Computed values

We ran r2SCAN meta-GGA on monoclinic Cs4NaInSn3 intermetallic (Cc) and found that its atomic volume is 47.0 Å³ per atom.
We ran r²SCAN+rVV10 on triclinic Mo3S7 (molybdenum sulfide) (P-1) and found that its enthalpy of formation is -0.88 eV atom⁻¹.
When trigonal Ta2N (tantalum nitride) (P-3m1) is calculated with r2SCAN meta-GGA, the atomic volume is 13.3 Å³ per atom.
When monoclinic Ga3Se4 (gallium selenide) (C2/m) is calculated with r²SCAN+rVV10, the density ρ is 4.78 g/cc, the formation energy with respect to competing phases is 22 meV/atom and the cohesive energy per atom is 3.51 eV atom⁻¹.
When orthorhombic BeVS3 (beryllium vanadium sulfide) (C2221) is calculated with r²SCAN+rVV10, the site magnetic moment (max.) is 1.04 μ_B, the volume magnetization μ_0M is 0.00 T and the energy of the lowest non-ferromagnetic order relative to the ferromagnetic state is -22 meV per magnetic atom.
We ran r2SCAN meta-GGA on orthorhombic Ti2NiPd intermetallic (Pmm2) (remark: the magnetic order is undecided) and found that its magnetization M is 0.00 μ_B/atom.
When orthorhombic Ta2Mn4Al3C3 (tantalum manganese aluminum carbide) (Cmcm) (double counting: fixed, bands: r2scan, kelvin: 600) is calculated with r²SCAN+DMFT at 600 K with a fixed double counting, paramagnetic, the energy gap from paramagnetic DMFT is 0.0 eV, the largest persistent on-site moment along one axis in the paramagnetic DMFT solution is 0.52 μ_B and the largest DMFT instantaneous on-site magnetic moment (z component) is 1.99 μ_B.
We ran r2SCAN meta-GGA on trigonal K2Ba2GaGe2 (potassium barium gallium germanide) (P-3m1) and found that its density ρ is 3.20 g/cc, its formation energy with respect to competing phases is 86 meV/atom, its cohesive energy per atom is 2.74 eV atom⁻¹ and its total density of states (TDOS) at E_F is 0.52 per eV per atom.
We ran a study of an altermagnet's splitting in HSE06 (with r²SCAN's k-mesh correction) on tetragonal AlRuO4 (aluminum ruthenium oxide) (I41md) (remark: from a coarse k-mesh) and found that its mean AM spin splitting at the HSE06 level is 0.151 eV.
We ran r2SCAN meta-GGA on rhombohedral LiSn intermetallic (R-3m) and found that its magnetization M is 0.00 μ_B/atom.
We ran r²SCAN+rVV10 on cubic Cs3Sb(3 3 1) surface (Fm-3m) (remark: perhaps lowered by a distortion) and found that its surface energy γ is 0.28 J/m².
When triclinic B28C3 (P1) is calculated with r2SCAN meta-GGA, the B_0 is 236 GPa.